Relaxed structures from a DFT study of interstitial C near the interface of nitrided SiO2 on 4H-SiC(11-20)

They can include metastable forms and reference structures, such as a clean host or a free molecule. Learned potentials proposed many of the starting structures, and made any amorphous part.

A periodic cell (C69H4N12O60Si107, charge +2), relaxed in r2SCAN:
252
Lattice="10.6618 0 0 0 10.0772 0 0.2082 1.0451 27.3764" pbc="T T T"
Si 2.617 0.161 0.546
C 2.712 2.116 0.525
Si 0.933 2.868 0.592
Si 9.93 5.376 0.644
Si 8.008 0.394 0.693
Si 4.577 5.268 0.725
Si 0.91 7.835 0.722
Si 6.192 7.809 0.674
C 6.293 9.681 0.679
Si 6.259 2.843 0.751
N 0.855 4.63 0.824
N 0.991 9.595 0.828
N 7.84 2.142 0.896
N 6.198 4.595 0.88
N 4.614 7.022 0.863
N 9.989 7.128 0.881
Si 0.058 0.234 2.133
C 0.027 2.119 2.106
Si 8.9 2.771 2.147
C 8.918 4.661 2.105
C 7.184 7.165 2.142
Si 3.621 7.744 2.118
Si 8.957 7.796 2.145
C 3.608 9.644 2.095
C 8.948 9.694 2.14
Si 5.367 0.257 2.167
C 5.337 2.139 2.228
Si 3.568 2.724 2.152
C 3.564 4.623 2.175
Si 1.8 5.258 2.159
Si 7.152 5.277 2.168
C 1.854 7.143 2.185
Si 2.699 0.206 3.655
Si 8.07 0.249 3.711
C 2.674 2.083 3.682
C 8.059 2.151 3.74
Si 0.901 2.737 3.685
Si 6.266 2.758 3.739
C 0.913 4.631 3.715
C 6.274 4.66 3.746
Si 4.476 5.228 3.703
Si 9.801 5.274 3.694
C 4.511 7.147 3.696
C 9.803 7.176 3.724
Si 0.909 7.788 3.692
Si 6.295 7.803 3.707
C 0.924 9.675 3.718
C 6.281 9.685 3.711
Si 3.474 7.833 5.034
Si 5.407 0.234 5.246
Si 3.573 2.674 5.221
C 3.556 4.537 5.206
Si 1.793 5.234 5.246
C 1.783 7.15 5.247
Si 0.066 0.245 5.264
C 0.052 2.139 5.264
C 5.376 2.12 5.277
Si 8.941 2.774 5.269
C 8.931 4.664 5.264
Si 7.156 5.284 5.275
C 7.169 7.194 5.286
Si 8.973 7.809 5.267
C 3.611 9.668 5.255
C 8.95 9.697 5.269
C 4.261 6.838 6.44
Si 4.445 4.985 6.747
Si 8.112 0.296 6.816
C 2.717 2.124 6.811
C 8.069 2.17 6.826
Si 6.28 2.74 6.816
Si 0.938 2.76 6.812
C 6.267 4.647 6.815
C 0.942 4.657 6.818
Si 9.826 5.287 6.812
C 9.847 7.184 6.823
Si 0.956 7.813 6.818
C 0.947 9.692 6.823
C 6.32 9.771 6.816
Si 2.709 10.317 6.816
Si 6.57 7.951 6.867
C 4.786 7.59 7.304
C 5.388 2.162 8.362
C 10.724 2.152 8.362
Si 3.597 2.74 8.379
Si 8.947 2.78 8.381
C 3.601 4.647 8.357
C 8.941 4.665 8.358
Si 1.826 5.288 8.364
Si 7.168 5.284 8.37
C 1.859 7.199 8.365
C 7.23 7.186 8.399
Si 9.009 7.819 8.386
C 8.961 9.708 8.365
C 3.601 9.773 8.4
Si 0.073 10.338 8.385
Si 5.409 10.362 8.381
Si 3.528 7.95 8.654
C 2.711 2.173 9.936
C 8.051 2.159 9.916
Si 0.928 2.78 9.922
Si 6.275 2.786 9.911
C 0.943 4.669 9.901
C 6.278 4.679 9.904
Si 4.503 5.286 9.918
Si 9.825 5.291 9.917
C 9.857 7.188 9.915
Si 0.955 7.82 9.935
Si 6.315 7.831 9.937
C 0.952 9.708 9.939
C 6.288 9.71 9.894
Si 8.072 10.343 9.92
C 4.53 7.192 9.989
Si 2.708 10.376 9.974
C 5.388 2.172 11.433
C 3.623 4.68 11.445
C 1.859 7.197 11.439
C 7.191 7.204 11.445
Si 5.408 10.35 11.445
C 10.71 2.154 11.453
Si 3.6 2.792 11.49
Si 8.925 2.768 11.485
C 8.93 4.663 11.456
Si 1.835 5.287 11.452
Si 7.159 5.308 11.464
Si 3.632 7.824 11.541
Si 8.976 7.824 11.462
C 3.617 9.721 11.484
C 8.946 9.713 11.456
Si 10.72 10.335 11.507
Si 0.896 2.745 13.036
Si 6.26 2.794 13.004
C 0.937 4.648 12.989
C 6.273 4.684 13.028
Si 4.49 5.312 13.027
Si 9.849 5.304 12.984
C 9.894 7.193 12.979
Si 0.997 7.813 13.009
Si 6.329 7.822 13.017
C 6.299 9.715 12.971
Si 8.075 10.322 13.039
Si 2.708 10.364 13.048
C 8.026 2.149 13.053
C 2.673 2.17 13.057
C 4.564 7.195 13.062
C 0.956 9.701 13.093
N 10.579 2.025 14.336
N 5.23 2.162 14.266
N 3.496 4.646 14.322
N 2.021 7.127 14.257
N 7.333 7.158 14.299
Si 1.888 5.391 14.437
N 9.016 9.6 14.361
Si 5.355 10.478 14.406
Si 3.652 2.895 14.501
Si 7.248 5.397 14.496
Si 3.591 7.845 14.534
Si 8.943 7.839 14.473
C 3.655 9.711 14.515
Si 8.997 2.788 14.564
C 9.005 4.689 14.561
Si 10.604 10.35 14.593
H 3.152 10.07 15.424
O 6.365 10.125 15.596
O 0.923 5.167 15.741
H 8.409 2.284 15.821
O 6.456 4.933 15.817
O 9.657 7.126 15.767
Si 9.985 5.513 15.948
O 4.184 7.326 15.94
O 3.151 2.533 16.013
O 0.455 9.891 16.083
O 4.162 4.686 17.136
Si 6.412 10.019 17.186
Si 5.745 5.049 17.255
Si 3.342 3.328 17.443
O 9.534 5.049 17.422
Si 4.653 7.598 17.469
O 5.15 9.124 17.635
O 7.793 9.332 17.587
Si 0.541 9.966 17.728
O 6.425 1.419 17.781
O 5.86 6.567 17.779
O 0.393 1.444 18.101
O 1.899 3.582 18.087
O 6.42 3.997 18.263
O 1.968 9.424 18.256
O 4.231 2.505 18.523
O 3.44 7.329 18.494
O 10.092 9.135 18.575
Si 5.841 2.563 18.735
Si 0.944 2.651 19.009
Si 9.872 5.01 19.009
Si 8.537 9.268 19.018
O 0.429 6.039 19.319
Si 2.744 8.509 19.354
O 10.322 3.523 19.451
O 7.892 8.004 19.787
O 8.612 5.472 19.922
O 8.269 10.573 19.948
O 3.937 9.332 20.062
O 1.825 2.114 20.247
O 6.316 2.319 20.24
O 1.776 7.915 20.507
Si 0.658 6.784 20.746
Si 8.429 6.852 20.773
Si 7.213 1.185 20.973
O 9.895 7.389 21.241
Si 4.561 9.774 21.48
O 6.148 10.132 21.465
Si 2.347 1.811 21.728
O 3.745 1.029 21.869
O 1.045 5.702 21.896
O 7.453 6.621 22.032
O 8.068 1.933 22.133
O 1.162 0.955 22.444
O 4.295 8.565 22.524
O 2.618 3.16 22.59
O 9.693 4.094 22.638
O 7.008 4.199 22.927
Si 8.334 3.262 23.027
Si 0.189 5.137 23.151
Si 6.83 5.773 23.275
O 5.295 6.281 23.548
Si 4.933 7.857 23.818
O 10.181 6.344 23.966
Si 1.014 10.824 24.035
O 6.38 8.519 24.051
Si 2.306 3.37 24.158
O 1.206 4.53 24.248
O 10.131 10.696 24.428
O 1.898 9.563 24.492
O 8.588 2.782 24.568
O 7.674 5.968 24.66
O 1.649 2.034 24.797
O 3.608 3.708 25.048
O 8.888 8.244 25.031
O 7.556 10.512 25.024
Si 9.084 6.641 25.083
O 4.003 8.192 25.124
Si 8.895 1.322 25.17
Si 7.434 8.919 25.171
Si 2.841 9.146 25.724
Si 4.04 3.972 26.566
O 9.509 6.107 26.563
O 6.925 8.377 26.612
O 3.383 10.462 26.592
H 0.387 3.595 26.746
O 9.176 1.308 26.768
O 5.589 3.455 26.813
O 4.104 5.6 26.804
O 1.877 8.351 26.768
H 5.965 11.071 27.162

A periodic cell (C69H4N12O60Si107, charge +2), relaxed in r2SCAN:
252
Lattice="10.6618 0 0 0 10.0772 0 0.2082 1.0451 27.3764" pbc="T T T"
Si 2.633 0.199 0.544
C 2.728 2.155 0.534
Si 0.952 2.904 0.601
Si 9.953 5.406 0.649
Si 8.025 0.424 0.693
Si 4.597 5.304 0.739
Si 6.215 7.84 0.66
Si 0.934 7.868 0.727
C 6.31 9.713 0.674
Si 6.276 2.875 0.752
N 0.878 4.665 0.839
N 1.008 9.63 0.828
N 7.857 2.173 0.897
N 6.217 4.627 0.884
N 4.636 7.059 0.856
N 10.015 7.158 0.876
Si 0.074 0.266 2.134
C 0.046 2.154 2.114
C 8.941 4.691 2.112
C 7.214 7.195 2.121
Si 3.641 7.782 2.107
Si 8.988 7.825 2.142
C 3.621 9.688 2.091
C 8.966 9.723 2.139
Si 5.382 0.29 2.16
C 5.353 2.172 2.228
Si 3.588 2.771 2.16
Si 8.917 2.8 2.151
C 3.587 4.667 2.2
Si 1.821 5.295 2.175
Si 7.174 5.307 2.169
C 1.879 7.178 2.189
Si 2.703 0.28 3.64
Si 8.085 0.273 3.709
C 2.692 2.158 3.695
C 8.071 2.174 3.74
Si 0.914 2.78 3.698
Si 6.279 2.789 3.738
C 0.939 4.672 3.738
C 6.288 4.688 3.747
Si 4.497 5.279 3.735
Si 9.823 5.3 3.705
C 4.537 7.188 3.677
C 9.848 7.202 3.719
Si 0.956 7.821 3.707
Si 6.327 7.828 3.674
C 0.943 9.712 3.716
C 6.295 9.713 3.706
Si 3.53 7.951 4.997
Si 5.416 0.281 5.235
C 7.236 7.19 5.217
C 3.605 9.773 5.214
Si 0.076 0.262 5.264
C 0.061 2.153 5.266
C 5.389 2.159 5.275
Si 3.592 2.733 5.255
Si 8.95 2.783 5.274
C 3.599 4.64 5.287
C 8.942 4.67 5.269
Si 1.822 5.283 5.277
Si 7.168 5.286 5.277
C 1.859 7.198 5.271
Si 9.013 7.823 5.253
C 8.962 9.71 5.266
C 4.782 7.588 6.343
Si 8.113 0.296 6.817
C 2.719 2.123 6.823
C 8.07 2.169 6.826
Si 6.282 2.739 6.827
Si 0.939 2.759 6.818
C 6.268 4.647 6.833
C 0.943 4.656 6.824
Si 9.827 5.287 6.819
C 9.848 7.184 6.816
Si 0.957 7.813 6.822
Si 6.571 7.949 6.75
C 0.949 9.692 6.824
C 6.321 9.77 6.802
Si 2.711 10.316 6.809
Si 4.447 4.986 6.897
C 4.269 6.84 7.217
C 7.166 7.191 8.33
C 5.378 2.122 8.361
C 10.717 2.138 8.364
Si 3.58 2.681 8.413
Si 8.941 2.77 8.385
C 3.561 4.543 8.438
C 8.934 4.659 8.363
Si 1.799 5.237 8.394
Si 7.159 5.282 8.372
C 1.787 7.15 8.387
Si 8.971 7.806 8.371
C 3.611 9.668 8.363
C 8.952 9.695 8.363
Si 0.066 10.322 8.385
Si 5.403 10.314 8.371
Si 3.476 7.833 8.621
C 8.041 2.135 9.916
Si 0.918 2.738 9.934
Si 6.264 2.753 9.91
C 0.919 4.628 9.924
C 6.267 4.651 9.904
Si 4.485 5.235 9.948
Si 9.806 5.264 9.928
C 9.815 7.162 9.909
Si 0.912 7.788 9.949
Si 6.286 7.804 9.906
C 0.936 9.671 9.937
C 6.277 9.682 9.891
Si 8.06 10.319 9.919
C 2.694 2.098 9.95
C 4.507 7.15 9.973
Si 2.706 10.302 9.958
C 5.375 2.139 11.434
C 1.836 7.161 11.441
C 7.164 7.173 11.424
Si 5.395 10.315 11.441
C 10.693 2.118 11.461
Si 3.582 2.744 11.498
Si 8.91 2.738 11.49
C 3.603 4.636 11.468
C 8.911 4.633 11.463
Si 1.817 5.25 11.466
Si 7.141 5.277 11.465
Si 3.615 7.786 11.532
Si 8.948 7.795 11.459
C 3.607 9.677 11.482
C 8.931 9.684 11.455
Si 10.707 10.301 11.509
Si 0.88 2.711 13.043
Si 6.244 2.761 13.005
C 0.919 4.614 13
C 6.256 4.651 13.031
Si 4.471 5.274 13.04
Si 9.831 5.273 12.989
C 9.875 7.162 12.975
Si 0.979 7.779 13.012
Si 6.308 7.789 13.004
C 6.284 9.682 12.968
Si 2.694 10.327 13.046
Si 8.06 10.292 13.038
C 2.657 2.132 13.066
C 8.01 2.118 13.056
C 4.544 7.157 13.056
C 0.941 9.667 13.096
N 10.561 1.994 14.341
N 5.215 2.13 14.267
N 3.478 4.611 14.336
N 2.005 7.094 14.26
N 7.315 7.127 14.285
Si 1.87 5.358 14.447
N 9.002 9.57 14.361
Si 5.342 10.445 14.404
Si 3.636 2.86 14.509
Si 7.231 5.367 14.493
Si 3.577 7.812 14.53
Si 8.924 7.81 14.467
C 3.643 9.676 14.512
Si 8.98 2.757 14.568
C 8.986 4.659 14.565
Si 10.589 10.319 14.597
H 3.138 10.036 15.42
O 6.357 10.1 15.593
H 8.391 2.254 15.825
O 6.438 4.913 15.816
O 0.902 5.141 15.75
O 9.636 7.099 15.764
O 4.177 7.297 15.935
O 3.144 2.5 16.024
Si 9.964 5.488 15.951
O 0.442 9.872 16.089
O 4.15 4.665 17.14
Si 6.402 10.002 17.184
Si 5.732 5.03 17.255
Si 3.331 3.307 17.449
O 9.512 5.032 17.427
Si 4.642 7.578 17.464
O 5.141 9.103 17.628
O 7.787 9.326 17.592
Si 0.534 9.956 17.733
O 6.405 1.402 17.778
O 5.847 6.548 17.781
O 0.379 1.433 18.111
O 1.886 3.568 18.084
O 6.411 3.979 18.262
O 1.966 9.425 18.26
O 4.219 2.492 18.537
O 3.425 7.318 18.485
O 10.087 9.121 18.58
Si 5.83 2.548 18.736
Si 0.931 2.643 19.013
Si 9.858 5.002 19.012
Si 8.533 9.262 19.022
O 0.417 6.032 19.314
Si 2.742 8.502 19.351
O 10.311 3.516 19.456
O 7.884 8.001 19.793
O 8.602 5.467 19.928
O 8.273 10.57 19.951
O 3.944 9.311 20.062
O 6.314 2.31 20.239
O 1.818 2.122 20.254
O 1.771 7.91 20.502
Si 0.653 6.779 20.738
Si 8.425 6.849 20.777
Si 7.215 1.182 20.974
O 9.893 7.385 21.24
Si 4.565 9.769 21.475
O 6.152 10.125 21.464
Si 2.358 1.819 21.728
O 3.752 1.03 21.849
O 1.047 5.698 21.887
O 7.455 6.623 22.041
O 8.064 1.938 22.134
O 1.176 0.968 22.454
O 4.298 8.571 22.532
O 2.645 3.164 22.594
O 9.69 4.102 22.627
O 7.007 4.205 22.94
Si 8.335 3.268 23.025
Si 0.19 5.138 23.144
Si 6.837 5.78 23.289
O 5.304 6.293 23.568
Si 4.95 7.873 23.824
O 10.189 6.346 23.963
O 6.401 8.534 24.037
Si 1.036 10.838 24.045
Si 2.323 3.383 24.159
O 1.206 4.528 24.239
O 10.154 10.711 24.439
O 1.921 9.577 24.498
O 8.604 2.796 24.565
O 7.687 5.978 24.67
O 1.677 2.046 24.806
O 8.906 8.255 25.022
O 7.577 10.527 25.016
O 3.614 3.748 25.056
Si 9.1 6.653 25.084
O 4.034 8.221 25.136
Si 8.914 1.339 25.171
Si 7.454 8.935 25.157
Si 2.868 9.174 25.731
Si 4.053 4.009 26.573
O 9.533 6.131 26.568
O 6.94 8.402 26.599
O 3.403 10.498 26.592
O 9.191 1.334 26.769
O 5.603 3.491 26.813
H 0.406 3.635 26.754
O 4.115 5.635 26.824
O 1.908 8.38 26.779
H 5.985 11.104 27.154

A periodic cell (C69H4N12O60Si107, charge +4), relaxed in r2SCAN:
252
Lattice="10.6618 0 0 0 10.0772 0 0.2082 1.0451 27.3764" pbc="T T T"
Si 2.636 0.189 0.53
C 2.726 2.141 0.525
Si 0.955 2.891 0.58
Si 9.947 5.389 0.635
Si 6.208 7.829 0.65
Si 8.019 0.415 0.669
Si 6.27 2.866 0.735
Si 4.592 5.294 0.72
Si 0.928 7.862 0.716
C 6.305 9.701 0.669
N 0.873 4.651 0.844
N 1.008 9.615 0.835
N 7.851 2.162 0.896
N 6.211 4.616 0.879
N 4.633 7.046 0.877
N 10.02 7.144 0.89
Si 0.059 0.26 2.109
Si 5.377 0.282 2.148
C 0.044 2.142 2.111
Si 3.581 2.752 2.144
Si 8.907 2.788 2.141
C 8.938 4.679 2.111
C 7.214 7.18 2.13
Si 3.652 7.777 2.127
Si 8.975 7.819 2.124
C 3.615 9.673 2.096
C 8.96 9.712 2.136
C 5.346 2.16 2.22
C 3.58 4.654 2.189
Si 1.821 5.273 2.166
Si 7.168 5.291 2.159
C 1.878 7.163 2.23
Si 2.722 0.248 3.648
Si 0.885 7.862 3.609
Si 8.066 0.266 3.695
C 2.689 2.129 3.697
C 8.062 2.161 3.732
Si 0.912 2.748 3.689
Si 6.27 2.773 3.724
C 0.929 4.662 3.732
C 6.283 4.669 3.739
Si 4.498 5.257 3.71
Si 9.806 5.277 3.701
C 4.547 7.168 3.688
Si 6.319 7.819 3.67
C 0.942 9.696 3.742
C 6.284 9.702 3.701
C 9.831 7.187 3.761
Si 3.717 7.914 5.087
Si 5.412 0.268 5.233
Si 3.6 2.719 5.242
C 3.616 9.727 5.234
Si 10.694 0.264 5.258
C 0.041 2.141 5.258
C 5.387 2.145 5.273
Si 8.922 2.766 5.268
C 3.607 4.618 5.265
C 8.927 4.66 5.264
Si 1.823 5.151 5.273
Si 7.149 5.278 5.265
C 7.13 7.182 5.263
Si 8.915 7.822 5.264
C 8.926 9.699 5.266
C 1.997 7.128 5.518
C 2.713 2.129 6.813
C 8.04 2.148 6.824
Si 0.92 2.726 6.811
Si 6.263 2.755 6.818
C 0.922 4.626 6.817
C 6.271 4.666 6.821
Si 4.484 5.149 6.818
Si 9.799 5.261 6.813
C 2.76 7.065 6.793
C 4.253 7.151 6.817
C 9.764 7.168 6.819
Si 0.763 7.89 6.821
Si 6.354 7.851 6.803
C 0.922 9.715 6.823
C 6.244 9.694 6.805
Si 2.718 10.322 6.811
Si 8.052 10.336 6.814
C 2.014 7.111 8.059
C 7.119 7.18 8.346
C 5.384 2.145 8.356
C 10.703 2.143 8.364
Si 3.605 2.728 8.384
Si 8.919 2.764 8.383
C 3.609 4.626 8.371
C 8.926 4.658 8.36
Si 1.827 5.16 8.358
Si 7.147 5.277 8.377
Si 8.907 7.821 8.37
C 3.608 9.721 8.377
C 8.924 9.697 8.36
Si 5.402 10.346 8.375
Si 10.689 10.342 8.387
Si 3.696 7.901 8.552
C 2.705 2.146 9.926
C 8.04 2.147 9.919
Si 0.925 2.753 9.923
Si 6.263 2.77 9.917
C 0.932 4.665 9.9
C 6.27 4.66 9.906
Si 4.5 5.264 9.935
Si 9.807 5.268 9.919
C 9.828 7.176 9.875
Si 6.3 7.822 9.933
C 0.943 9.704 9.916
C 6.273 9.7 9.894
Si 8.049 10.337 9.929
C 4.531 7.17 9.969
Si 2.724 10.344 9.959
Si 0.842 7.887 10.095
C 5.377 2.16 11.433
C 3.612 4.667 11.449
C 1.857 7.177 11.41
C 7.184 7.188 11.43
C 10.704 2.147 11.451
Si 3.59 2.773 11.498
Si 8.911 2.757 11.494
C 8.924 4.653 11.456
Si 1.829 5.262 11.461
Si 7.149 5.289 11.47
Si 3.639 7.821 11.519
Si 8.95 7.821 11.481
C 3.608 9.707 11.477
C 8.936 9.705 11.454
Si 5.4 10.341 11.452
Si 10.7 10.337 11.534
Si 0.892 2.734 13.05
Si 6.251 2.784 13.012
C 0.928 4.637 12.986
C 6.266 4.673 13.028
Si 4.484 5.299 13.036
Si 9.839 5.291 12.996
C 4.553 7.184 13.039
C 9.885 7.183 12.973
Si 0.976 7.813 13.034
Si 6.319 7.814 13.018
C 6.29 9.703 12.968
C 8.019 2.141 13.056
C 2.667 2.159 13.059
C 0.947 9.693 13.091
Si 8.062 10.317 13.054
Si 2.704 10.356 13.053
N 2.022 7.112 14.227
N 10.568 2.014 14.333
N 5.222 2.15 14.265
N 3.488 4.634 14.319
N 7.324 7.146 14.288
Si 1.884 5.376 14.443
N 9.012 9.591 14.358
Si 5.352 10.467 14.419
Si 3.647 2.884 14.52
Si 7.238 5.384 14.508
Si 3.594 7.836 14.529
Si 8.927 7.834 14.486
C 3.649 9.7 14.511
Si 8.988 2.782 14.578
C 8.998 4.682 14.564
Si 10.597 10.343 14.615
H 3.145 10.052 15.424
O 6.377 10.112 15.587
O 0.915 5.166 15.736
H 8.398 2.271 15.829
O 6.439 4.917 15.813
O 9.655 7.119 15.76
O 4.184 7.299 15.918
O 3.142 2.518 16.018
Si 9.978 5.506 15.965
O 0.46 9.873 16.082
O 4.153 4.668 17.128
Si 6.408 10.007 17.189
Si 5.734 5.034 17.263
O 9.52 5.04 17.424
Si 3.332 3.315 17.461
Si 4.643 7.583 17.459
O 5.133 9.113 17.599
O 7.787 9.32 17.589
Si 0.543 9.956 17.742
O 6.406 1.412 17.765
O 5.853 6.557 17.766
O 0.379 1.437 18.085
O 1.883 3.569 18.084
O 6.415 3.982 18.261
O 1.974 9.428 18.262
O 4.224 2.496 18.536
O 3.417 7.315 18.462
O 10.089 9.115 18.565
Si 5.836 2.549 18.741
Si 0.925 2.638 19.008
Si 9.857 4.997 19.02
Si 8.537 9.256 19.022
O 0.42 6.021 19.318
O 10.301 3.505 19.446
Si 2.746 8.492 19.351
O 7.89 7.995 19.789
O 8.597 5.462 19.925
O 8.28 10.568 19.943
O 3.963 9.282 20.054
O 1.802 2.097 20.244
O 6.322 2.302 20.239
O 1.775 7.901 20.498
Si 0.658 6.77 20.742
Si 8.427 6.845 20.777
Si 7.222 1.172 20.973
O 9.896 7.373 21.244
Si 4.575 9.759 21.466
O 6.162 10.111 21.46
Si 2.357 1.794 21.713
O 3.76 1.023 21.823
O 1.054 5.689 21.892
O 7.456 6.618 22.042
O 8.069 1.923 22.139
O 1.193 0.925 22.453
O 4.294 8.575 22.539
O 2.629 3.142 22.581
O 9.688 4.095 22.628
O 7.005 4.192 22.939
Si 8.334 3.259 23.02
Si 0.193 5.124 23.141
Si 6.835 5.768 23.279
O 5.304 6.284 23.568
Si 4.953 7.863 23.815
O 10.202 6.334 23.973
O 6.402 8.526 24.041
Si 1.035 10.812 24.04
Si 2.313 3.358 24.142
O 1.199 4.501 24.244
O 10.151 10.695 24.435
O 1.891 9.541 24.535
O 8.6 2.787 24.567
O 7.683 5.968 24.668
O 1.685 2.015 24.805
O 3.608 3.726 25.042
O 8.911 8.243 25.04
Si 9.096 6.638 25.07
O 4.045 8.205 25.144
O 7.576 10.514 25.051
Si 8.915 1.33 25.16
Si 7.457 8.92 25.156
Si 2.878 9.149 25.729
Si 4.052 3.996 26.545
O 9.522 6.118 26.57
O 6.94 8.378 26.606
O 3.407 10.478 26.601
H 0.389 3.625 26.747
O 9.205 1.33 26.769
O 5.598 3.477 26.806
O 4.108 5.621 26.816
O 1.95 8.35 26.823
H 5.983 11.086 27.145
